| Compound | Symmetry | System | Method | Remark | Result |
|---|---|---|---|---|---|
| HgSe6S2 | C2 | (110) surface | r2SCAN | on the HgS side of (110), next to Hg and S | dissociative adsorption barrier of gas-phase H2 (r2SCAN) 0.81 eV; r2SCAN transition-state energy for H2 dissociation 0.81 eV; dissociative chemisorption energy of H2 with fragments on neighbouring sites at the r²SCAN level -0.02 eV |
| Hf4In3AlC2 | P-6m2 | (0001) surface | r2SCAN | on the second side of (0001), next to In | dissociative adsorption barrier of gas-phase H2 (r2SCAN) 1.31 eV; r2SCAN transition-state energy for H2 dissociation 1.31 eV; dissociative chemisorption energy of H2 with fragments on neighbouring sites at the r²SCAN level 0.54 eV |
| orthorhombic W6GaSi | Pmma | (001) surface | r2SCAN | on (001), nearest to Ga and Si | dissociative adsorption barrier of gas-phase H2 (r2SCAN) 0.34 eV; r2SCAN transition-state energy for H2 dissociation 0.34 eV |
| NbGaGe | Cmcm | (131) surface | r2SCAN | on (131), with the saddle 0.40 eV below the gas | dissociative adsorption barrier of gas-phase H2 (r2SCAN) 0 eV |